alpha-cristobalite GeO₂ (space group P4₁2₁2), -2.4% strain along [110], no Poisson relaxation by r2SCAN meta-GGA -> average electron effective mass 0.44 m₀
C₁₄H₄Cl₆N₄ (space group P1̄) by rVV10 (remark: doubtful) -> average electron effective mass 4.31 m₀
RbK4CuAs2 (space group R-3m) by DFT (PBEsol) -> average electron effective mass 0.20 m₀
HgMg₅STe₅ (space group Pmm2), using the Cd₅HgSTe₅ cell parameters by DFT (PBEsol) -> average electron effective mass 0.15 m₀
Cs2ReF2I4 (space group I4/mmm) by BEEF-vdW -> average electron effective mass 1.22 m₀
InN₂Sc (space group Pmc2₁), using the InGaN₂ cell parameters by r2SCAN meta-GGA -> average electron effective mass 0.38 m₀
C2H6N4Se2 (space group P21/c) by rVV10 (remark: doubtful) -> average electron effective mass 3.65 m₀
Al₄As₄GaP (space group Imm2) by DFT (PBEsol) (remark: doubtful) -> average electron effective mass 0.35 m₀
Ca₃O₆Se (space group R3̄) by DFT-LDA (remark: doubtful) -> average electron effective mass 1.04 m₀
OScSi (space group R3̄m), using the YSiO cell parameters by HSE06 hybrid DFT -> average electron effective mass 0.68 m₀
C₄H₄O₂ (space group P2₁) by HSE06+D3 -> average electron effective mass 1.77 m₀
Cs2NiBrCl5 (space group I4mm), +2.4% biaxial strain in the (001) plane by HSE06 hybrid DFT -> average electron effective mass 1.18 m₀
Cd₂PbSe₂Te (space group P3m1), using the Cd₂HgSe₂Te cell parameters by HSE06 hybrid DFT -> average electron effective mass 0.34 m₀
GeSi5 (space group P-3m1), -1% uniaxial strain along [0001] by GLLB-SC -> average electron effective mass 0.28 m₀
Ag2ZnSiSeTe3 (space group Cm) by r2SCAN meta-GGA -> average electron effective mass 0.10 m₀
Cl₆KNaSr₂ (space group R3) by PBEsol+D3(BJ) -> average electron effective mass 0.43 m₀
CF₅NS₂ (space group P1̄), biaxial ε∥ = +1%, (100) plane by HSE06+D3 (remark: doubtful) -> average electron effective mass 4.21 m₀
S₂Sc₂Se (space group R3̄m) by HLE17 -> average electron effective mass 1.15 m₀
SnGe2Si3N8 (space group Cc) by r2SCAN meta-GGA -> average electron effective mass 0.36 m₀
C₁₀H₁₀Cl₄N₂Pt (space group C2/m) by DFT-LDA -> average electron effective mass 2.73 m₀
Na2YScTe4 (space group P2/m) by HSE06 hybrid DFT (remark: doubtful) -> average electron effective mass 0.50 m₀
TeBr3 (space group Cm) by r²SCAN+D3(BJ) (remark: doubtful) -> average electron effective mass 1.85 m₀
AlInMgO₆Pb (space group R3) by HSE06 hybrid DFT -> average electron effective mass 0.28 m₀
CuBS2 (space group P21), +1.5% uniaxial strain along [001], other dimensions held by r2SCAN meta-GGA -> average electron effective mass 0.89 m₀
C₁₃H₁₁Br₂N₂Sb (space group Cm), biaxial ε∥ = +0.8%, (001) plane by DFT (PBEsol) (remark: doubtful) -> average electron effective mass 3.48 m₀
phenanthrene (C₁₄H₁₀), under an applied pressure of 1 GPa by PBEsol+D3(BJ) (remark: doubtful) -> average electron effective mass 2.75 m₀
F₅FrKMn (space group Pmmm), applied [001]–[100] shear of +3.6% by HSE06 hybrid DFT (remark: doubtful) -> average electron effective mass 8.33 m₀
α-Li₃N by DFT (PBEsol) (remark: doubtful) -> average electron effective mass 0.31 m₀
vacancy-ordered double perovskite Br₆Rb₂Se, under an applied pressure of 8 GPa by PBEsol+D3 -> average electron effective mass 0.21 m₀
LaLuO₃ (space group R3̄c) by DFT (PBEsol) -> average electron effective mass 0.60 m₀
wolframite InO₄Ta (space group P2/c) by r²SCAN+rVV10 -> average electron effective mass 1.05 m₀
NbO₆ScSr₂ (space group I4/m) by r2SCAN meta-GGA (remark: doubtful) -> average electron effective mass 0.79 m₀